We ran RPBE at r²SCAN's lattice on interstitial H in sinoite (Si2N2O) (charge state +1, C1 symmetry) and found that its bond length H-N (at the defect) is 1.040 Å and its distance H···O (to the nearest acceptor that the defect's H faces) is 2.461 Å. We ran r²SCAN+rVV10 on polar orthorhombic (Pca21) Hf0.5Zr0.5O2 with Te on 12.5% of the cation sites (stress-free, one quasi-random Hf14Zr14Te4O64 cell, single domain, axis 1 the long one and 3 along the polarization as counted from fluorite) (remark: not checked against measurements) and found that its elastic constant C11 is 357 GPa, its elastic constant C22 is 349 GPa, its elastic constant C33 is 352 GPa, its elastic constant C23 is 123 GPa, its elastic constant C13 is 114 GPa and its elastic constant C12 is 154 GPa. We ran r²SCAN+rVV10 on AlMe2Cl adsorbed on zinc-blende ZnS(110), with one H2S for each top Zn, a third of them split into SH and H (not dissociated, surface concentration 0.82E14 cm-2) and found that its net Bader charge on the adsorbate is 0.02 e and its vacuum level shift on adsorption is 0.35 eV. We ran HSE06 on the Y_Si substitution in the Mo(110)/amorphous SiO2/Mo(110) sandwich containing 1.8 extra O per nm² (in a-SiO2, 3.9 Å from the outermost atomic plane of the electrode at interface 1, coordinated by 4 O, 8.9×10¹³ cm⁻²) (remark: one site in one model; the defect moves or rebonds away from this site; includes a wider rearrangement of the stack; only its sign was checked against measurements) and found that its shift of the electron barrier (positive if the effective work function rises) is 0.46 eV. When Ru dissolved interstitially in a-Si:H with 10% H (energetically preferred site of each cell, arithmetic mean over cells) is calculated with r²SCAN (remark: not checked against measurements; a learned potential made the glass; an electronic state is unsure; charge or spin leaves the guest in some cells; inside a band), the transition level above valence band (+2/+1) is -0.17 eV. When Ga(NMe2)3 adsorbed on fluorinated bixbyite In2O3(111), with 10.1 F per nm² (coverage 0.56 per nm², intact) is calculated with r²SCAN+rVV10 (remark: the gap nearly closes, so it's sensitive to the cell and method; one of several forms of this termination; a bond of the surface opens), the deformation energy of the surface is 2.21 eV, the deformation energy of the adsorbate is 1.66 eV, the interaction energy of the deformed adsorbate and surface is -7.41 eV and the nonlocal dispersion term of the adsorption energy is -0.84 eV. We ran r²SCAN on Ti substituting for Si in TaSi2 in No. 180 (remark: not checked against measurements) and found that its formation energy relative to that of Ti's most stable site (extreme Ta-rich limit, where a native defect costs no energy) is 0.00 eV, its formation energy relative to that of Ti's most stable site (extreme Si-rich limit, where a native defect costs no energy) is 5.48 eV and its formation energy relative to that of Ti's most stable site (chemical potentials midway between their two extremes) is 2.36 eV. We ran RPBE//rev-vdW-DF2 on the loss of one H atom from adsorbed CH2 to the Al/Sc-terminated Al3Sc(111) surface, leaving CH* and H* and found that its activation barrier from the adsorbed reactant is 1.33 eV. We ran B3LYP-D4/C-PCM on the second intermediate in Si–Ge bond cleavage of Si(GeH3)(OH)2-GeH3 (SiGe cluster model) by H3PO4 in water (3 further explicit waters, etchant at 1 mol/L, associative path; at this point: with the bond broken and a new group on the center) and found that its Si-Ge distance (bond to the leaving group) is 4.256 Å. We ran PBE0-D3(BJ)//ωB97X-D3(BJ) on the formation of the Co(PF3)2⁺/PF3⁻ ion pair in electron collisions with free Co(PF3)3 molecules (remark: not checked against measurements) and found that its thermochemical threshold energy at 0 K is 8.31 eV. When the aqueous cleavage of the Si-O bond of Si(C3H7)(OH)2-OSiH3 (a cluster model of a low-k film or a silane's monolayer) by F⁻ (3 additional explicit H₂O, etchant at 1 mol L⁻¹, associative reaction path) is calculated with B3LYP-D4/C-PCM (remark: this method missed its lab check), the Gibbs energy rise at 25 °C (between the two points that set ωB97M-V's barrier) is 82.2 kJ/mol. When the gas-phase reaction SiH3(NEt2) + NH3 → SiH2(NH2)(NEt2) + H2 is calculated with transition-state theory on CCSD(T)//PBE0-D3(BJ) (remark: not checked against measurements; the barrier from the reactants' complex may be much higher), the log10 of the rate per molecule in s⁻¹ under 100 Pa of the co-reactant (200 °C) is -15.2, the log10 of the rate per molecule in s⁻¹ under 100 Pa of the co-reactant (300 °C) is -12.2 and the log10 of the rate per molecule in s⁻¹ under 100 Pa of the co-reactant (400 °C) is -10.1. When L12 TiIr3 in Pm-3m (r2SCAN structure) is calculated with LAK + Boltzmann transport with a constant mean free path (remark: not checked against measurements), the transverse orbital magnetoresistance Δρ/ρ (averaged over three axes, with field times mean free path at 100 T nm) is 1.2 %, the transverse orbital magnetoresistance Δρ/ρ (averaged over three axes, with field times mean free path at 1000 T nm) is 33 %, the longitudinal orbital magnetoresistance Δρ/ρ (averaged over three axes, with field times mean free path at 100 T nm) is 0.41 % and the longitudinal orbital magnetoresistance Δρ/ρ (averaged over three axes, with field times mean free path at 1000 T nm) is 7.2 %. When (ethylcyclopentadienyl)(pyrrolyl)ruthenium adsorbed on bare TiSi2(001) in the C54 phase (supercell area of 1.57 nm²) is calculated with optB88-vdW//r²SCAN+rVV10 (remark: not checked against measurements; the adsorbed molecule has a nearly broken bond; the slab has a lower form), the molecular adsorption energy (negative if bound) is -4.32 eV. We ran PBEsol on r²SCAN+rVV10 geometries on the 6-cation-layer unsupported (001) slab of anatase TiO2 (space group I41/amd) (εxx = εyy = -2%, clean slab) (remark: not checked against measurements) and found that its surface energy (mean of both faces, relative to the equally strained crystal) is 1.02 J/m2 and its magnitude of the difference between its faces' vacuum levels is 0.00 eV. We ran rev-vdW-DF2//r²SCAN+rVV10 on the reaction TiCl4 → TiCl3* + Cl* at a full inhibitor layer of butanethiol (bound by BuSH → C4H9S* + ½ H2; 5.7 per nm²), less one molecule per cell, on clean (0001) surface of ruthenium (supercell area of 1.57 nm²) (remark: not checked against measurements; the inhibitors move aside, over an unknown barrier) and found that its reaction energy (from the separated reactants to the adsorbed products) is -0.69 eV. We ran ωB97M-V/SMD//B3LYP-D4 on splitting of Si(CH3)(OH)2–OSiH3 (a cluster mimicking low-k organosilica) at the Si–O bond by H2SO4 under aqueous conditions (3 additional explicit water molecules, 1 M preassociated etchant, associative pathway) (remark: this method missed its lab check; the change with temperature is unreliable) and found that its Gibbs energy barrier at 80 °C (largest rise from the reactants or any minimum reached first) is 92.1 kJ/mol, its log10 of the Eyring rate per bond in s⁻¹ (80 °C, 1 mol/L of preassociated etchant) is -0.8, its Gibbs energy barrier at 160 °C (largest rise from the reactants or any minimum reached first) is 107.6 kJ/mol and its log10 of the Eyring rate per bond in s⁻¹ (160 °C, 1 mol/L of preassociated etchant) is 0.0. We ran r²SCAN on an In atom (bonded to 4 O; to 5 O without the defect; 2.72 Å from the defect) at an O vacancy (charge +2; the missing O was bonded to 1 In and 2 Ga; nearest metals Ga at 2.6 Å, In at 2.7 Å, Ga at 3.1 Å, Ga at 3.3 Å and Zn at 3.4 Å) in a-In–Ga–Zn–O with cation ratio In:Ga:Zn = 1:4:1 (remark: such values missed their lab check, which had only other elements; a learned potential made the glass; includes a lasting rearrangement of the glass) and found that its quadrupole coupling C_Q of ¹¹⁵In is 244 MHz and its field-gradient asymmetry η is 0.47. We ran RPBE ΔSCF on r²SCAN+rVV10 geometries on an Al atom (bonded to 2 C, and to 2 Ni of the surface) of intact adsorbed AlHMe2 on bare (110) face of NiAl (1.08 nm⁻² coverage) (remark: not checked against measurements; partly dissociated, with a bond stretched by over 18%) and found that its core-level Al 2p3/2 binding-energy shift (relative to Al bonded to H and 2 C in gaseous AlHMe2, after adding the adsorbate-free surface's work function) is -2.83 eV. We ran HSE06 on r²SCAN+rVV10 geometries on a free-standing (001) slab of polar orthorhombic (Pca21) HfO2 with 6 cation layers (polar c axis, 2 H2O adsorbed on each surface per 26 Å² cell, surfaces labeled by the as-cut polarization) (remark: not checked against measurements) and found that its energy of the crystal that it was cut from relative to the bulk monoclinic (P21/c) phase is 72.4 meV per cation. We ran r²SCAN on zinc blende AlN with Zn on 6.25% of the cation sites and W on 2.08% of the cation sites (stress-free, one quasi-random Al44Zn3WN48 cell) (remark: not checked against measurements) and found that its energy relative to the wurtzite phase is 29.2 meV per formula unit. We ran ωB97M-V//r²SCAN+rVV10 on the reaction O-H* + Ru(dmbd)(CO)3 → O-Ru(CO)3(dmbd·H)* (Ru(dmbd)(CO)3 = tricarbonyl(2,3-dimethylbutadiene)ruthenium) at a full inhibitor layer of (dimethylamino)trimethylsilane (bound by SiMe3(NMe2) + H* → SiC3H9* + C2H7N; 0.7 per nm²) on methyl-functionalized amorphous SiO2 (model of SiOCH) with 2.8 Si-CH3/nm² and 1.4 OH/nm² (supercell area of 1.45 nm²) (remark: not checked against measurements; one patch of a glass that a learned potential made; the slab may have a lower form) and found that its reaction energy (from the separated reactants to the adsorbed products) is 0.08 eV. When the gas-phase dissociation Ga(allyl)Me⁺ → GaMe⁺ + allyl is calculated with ωB97M-V//ωB97X-D3(BJ) (remark: not checked against measurements), the dissociation energy at 0 K is 2.66 eV. We ran RPBE//r²SCAN+rVV10 on the reaction Cl(g) + H* → HCl(g) (abstraction by a radical) at a surface Si atom on H-covered Si(110) (1.25 nm² cell) (remark: not checked against measurements) and found that its reaction energy (from the separated reactants to the separated products) is -1.16 eV, its reaction energy (from the separated reactants to the adsorbed products, before desorption) is -1.18 eV and its desorption energy of the gaseous product is 0.02 eV. When the aqueous-phase ligand exchange equilibrium [Ga(H2O)6]³⁺ + NH3 ⇄ [Ga(NH3)(H2O)5]³⁺ + H2O is calculated with ωB97M-V/SMD//B3LYP-D4 with 12 explicit outer waters (remark: this method missed its lab check; the method's mean absolute error on like measurements is 1.8 log units), the log10 of the binding constant at 25 °C is 4.5 and the standard Gibbs energy of reaction at 25 °C is -25.7 kJ/mol. When the gas-phase reaction Zn(iBu)Cl → ZnHCl + Me2C=CH2 is calculated with transition-state theory on ωB97M(2)//PBE0-D3(BJ) (remark: not checked against measurements), the log10 of the high-pressure rate constant in s⁻¹ (200 °C) is -9.2, the log10 of the high-pressure rate constant in s⁻¹ (300 °C) is -5.3 and the log10 of the high-pressure rate constant in s⁻¹ (400 °C) is -2.5. We ran r²SCAN on a Ga atom (neighbours O at 1.89, 1.89 and 1.91 Å; nearest metal Ga at 2.78 Å; 1.73 Å from the defect) with the most spin in its sphere at an O vacancy (charge +1; the missing O was bonded to 2 Ga and 1 Zn; nearest metals Zn at 1.6 Å, Ga at 1.7 Å, Ga at 2.7 Å, Ga at 3.2 Å and Ga at 3.5 Å) in amorphous GaZnO_x (Ga/Zn = 2/1) (remark: a learned potential made the glass; this form is never the stable one in HSE06) and found that its net s spin on the atom (in its PAW sphere) is 0.121 electrons, its net p spin on the atom (in its PAW sphere) is 0.120 electrons and its net d spin on the atom (in its PAW sphere) is 0.003 electrons. When the gas-phase ion-pair formation e⁻ + Sn(iPr)(NMe2) → Sn(iPr)⁺ + NMe2⁻ + e⁻ is calculated with B2GP-PLYP-D3(BJ)//ωB97X-D3(BJ) (remark: not checked against measurements), the thermochemical threshold energy at 0 K is 8.88 eV. When ZrO2 (polar orthorhombic, Pca2_1) co-doped with Gd on 6.25% and Ce on 3.12% of cation sites, with charge-compensating vacancies on 1.56% of the O sublattice (fully relaxed, single Zr29Gd2CeO63 SQS) is calculated with PBEsol, the mean static permittivity (at fixed strain) is 27.8, the static permittivity along the long axis a (at fixed strain) is 23.3, the static permittivity along b (at fixed strain) is 29.3 and the static permittivity along the polar axis c (at fixed strain) is 30.7. We ran HSE06 (relaxed in HSE06) on nitrogen substituting for oxygen in amorphous gallium zinc oxide with Ga:Zn = 1:1 (O site with Ga–O = 1.80 Å and Zn–O = 1.85, 1.96 Å before defect formation) (remark: a learned potential made the glass; not checked against measurements, and a related check on crystals missed; one site in one model) and found that its transition level below conduction band (+1/0) is 1.49 eV, its transition level below conduction band (0/-1) is 1.05 eV, its transition level above valence band (+1/-1) is 1.85 eV, its transition level above valence band (+1/0) is 1.62 eV and its transition level above valence band (0/-1) is 2.07 eV. We ran HSE06 on r²SCAN geometries on an O atom (bonded to 2 In, 1 Ga and 1 Zn at 1.88 to 2.35 Å) in a-In–Ga–Zn–O with cation ratio In:Ga:Zn = 2:1:2 (defect-free quenched configuration #2) (remark: such values missed their lab check; a learned potential made the glass) and found that its quadrupole coupling C_Q of ¹⁷O is -4.17 MHz. When the reaction Sc(Me-amd)* → Sc* + Me-amd* on Sc/Si-terminated ScSi(010) (axes c < a < b) (Me-amd: N,N'-dimethylacetamidinate) is calculated with harmonic transition-state theory on r²SCAN+rVV10//rev-vdW-DF2 (remark: the same calculation in rev-vdW-DF2 missed its lab check on barriers; the program warned about an electronic state), the log10 of the forward rate constant in s⁻¹ (200 °C) is -3.6, the log10 of the forward rate constant in s⁻¹ (300 °C) is -0.7, the log10 of the forward rate constant in s⁻¹ (400 °C) is 1.4 and the log10 of the backward rate constant in s⁻¹ (300 °C, per site at unit coverages) is 8.3.